First-principles data

| formula | space group | system | functional | remark | result |
|---|---|---|---|---|---|
| Heusler InPd₂Mn(110) surface | - | slab thickness = 4.5 Å | r2SCAN | - | spin polarisation in the vicinity of the Fermi level -3.20 %; maximum atom-resolved spin moment 4.419 μB |
| TiNiAl6 | C2/m | (010) surface, 3.9 Å film | LDA | doubtful: the smearing may have much effect on the result | spin polarisation in the vicinity of the Fermi level 10.98 %; maximum atom-resolved spin moment 0.453 μB |
| Hf2Co2Au | P4/mbm | (100) surface, 3.5 Å film | HSE06 | doubtful | spin polarisation in the vicinity of the Fermi level 18.65 % |
| Fe₁₁Si₅ | Pm3̄m | substitutional antimony impurity at the silicon site (SbSi) (site 2 of 3), site fraction 1/10 | OFR2 | doubtful: the average over energy may be far from the value at the Fermi level itself, and can even change the other way | spin polarisation in the vicinity of the Fermi level 33.22 % |
| Ir₅W₄Mg | P4/mmm | substitutional chromium impurity at the tungsten site (CrW) (site 1 of 2), site fraction 1/16 | r2SCAN | - | spin polarisation in the vicinity of the Fermi level -2.91 %; maximum atom-resolved spin moment 2.014 μB |
| AgDySi(101̄0) surface | P6̄2m | slab thickness = 6.0 Å | PBEsol | - | spin polarisation in the vicinity of the Fermi level -83.45 %; maximum atom-resolved spin moment 4.769 μB |
| Al₂CuCo₃(110) surface | P4mm | slab thickness = 3.9 Å | HISS | doubtful | spin polarisation in the vicinity of the Fermi level 54.44 % |
| Pd₅Fe₃(110) surface | P4/mmm | slab thickness = 5.7 Å | r2SCAN | doubtful | spin polarisation in the vicinity of the Fermi level -69.54 % |
| InCoIrSc(110) surface | F4̄3m | slab thickness = 4.4 Å | r2SCAN+rVV10 | - | spin polarisation in the vicinity of the Fermi level -48.65 %; maximum atom-resolved spin moment 1.695 μB |
| AlAg₃Cu₂Co₂ | P4mm | - | PBEsol | doubtful | spin polarisation in the vicinity of the Fermi level -35.50 % |
| SnLaO | - | thin (100)-oriented layer, thickness ≈ 10 Å, indices referred to the ordered cell, Gd substituted for the outermost La | PBEsol | - | spin polarisation in the vicinity of the Fermi level -6.80 %; maximum atom-resolved spin moment 6.763 μB |
| CoAg₂Ba₂O₂Se₂(100) surface | I4/mmm | slab thickness = 8.1 Å | PBEsol | - | spin polarisation in the vicinity of the Fermi level -56.68 %; maximum atom-resolved spin moment 2.120 μB |
| TaMn2Ge | P4/mmm | Pb substituting for Ta, 1 in 8 | r2SCAN | doubtful: the average over energy may be far from the value at the Fermi level itself, and can even change the other way | spin polarisation in the vicinity of the Fermi level -12.08 % |
| Fe₅Mn₂(001) surface | P1̄ | slab thickness = 12.3 Å | HSE06 | doubtful | spin polarisation in the vicinity of the Fermi level -35.96 % |
| FeNiSnO4 | Imma | - | r2SCAN | - | spin polarisation in the vicinity of the Fermi level -94.49 %; maximum atom-resolved spin moment 3.354 μB |
| AlPd₃Ni₄ | Fmmm | - | r2SCAN | - | spin polarisation in the vicinity of the Fermi level -56.25 %; maximum atom-resolved spin moment 0.650 μB |
| Ga₄Rh₅Fe(110) surface | P4/mmm | slab thickness = 4.2 Å | HSEsol | doubtful | spin polarisation in the vicinity of the Fermi level -24.89 % |
| L12 Pt₃Cr(111) surface | - | slab thickness = 8.9 Å | AM05 | - | spin polarisation in the vicinity of the Fermi level 41.11 %; maximum atom-resolved spin moment 3.066 μB |
| NiV₈(100) surface | I4/mmm | slab thickness = 13.0 Å | PBEsol | - | spin polarisation in the vicinity of the Fermi level 24.65 %; maximum atom-resolved spin moment 1.256 μB |
| AlPtCoMn(110) surface | F4̄3m | slab thickness = 8.4 Å | GAM | doubtful | spin polarisation in the vicinity of the Fermi level -38.25 % |
| PtCo₂Ir(112̄0) surface | R3̄m | slab thickness = 4.0 Å | PBEsol | doubtful | spin polarisation in the vicinity of the Fermi level -39.98 % |
| CoMn₈(110) surface | I4/mmm | slab thickness = 10.4 Å | PBEsol | doubtful | spin polarisation in the vicinity of the Fermi level -6.50 %; maximum atom-resolved spin moment 2.773 μB |
| EuHg | Pm-3m | (110) surface, 5.4 Å film | HISS | - | spin polarisation in the vicinity of the Fermi level 6.86 %; maximum atom-resolved spin moment 7.043 μB |
| In₆Co₄Ca(001) surface | I4̄2m | slab thickness = 9.5 Å | vdW-DF-C09 | doubtful | spin polarisation in the vicinity of the Fermi level -36.19 % |
| NiCo₅(101̄0) surface | P6̄2m | slab thickness = 7.4 Å | r2SCAN | doubtful | spin polarisation in the vicinity of the Fermi level -53.95 % |
| AlMnAg₂S₄ | I4̄ | - | HSE06 | - | spin polarisation in the vicinity of the Fermi level 96.96 %; maximum atom-resolved spin moment 4.241 μB |
| Mg7TiH16 | Fm-3m | - | LDA | doubtful | spin polarisation in the vicinity of the Fermi level 6.81 % |
| GaFe₅(100) surface | C2/m | slab thickness = 3.4 Å | r2SCAN | doubtful | spin polarisation in the vicinity of the Fermi level -42.36 % |
| Fe₃LaGe₂ | P6₃/mmc | neutral oxygen interstitial defect (Oᵢ), 36 atoms/cell | r2SCAN+rVV10 | - | spin polarisation in the vicinity of the Fermi level -24.51 %; maximum atom-resolved spin moment 2.826 μB |
| EuCdSn | P63mc | (10-10) surface, 4.2 Å film | PBEsol | - | spin polarisation in the vicinity of the Fermi level 69.32 %; maximum atom-resolved spin moment 6.910 μB |
| Cd₂EuSb₂(0001) surface | P3̄m1 | slab thickness = 14.9 Å | LDA | - | spin polarisation in the vicinity of the Fermi level 94.06 %; maximum atom-resolved spin moment 6.775 μB |
| Ni₉ZrMg₂ | R3̄m | substitutional hafnium impurity at the zirconium site (HfZr), site fraction 1/4 | r2SCAN | doubtful | spin polarisation in the vicinity of the Fermi level -30.72 %; net spin magnetic moment per cell 9.997 μB; maximum atom-resolved spin moment 0.339 μB |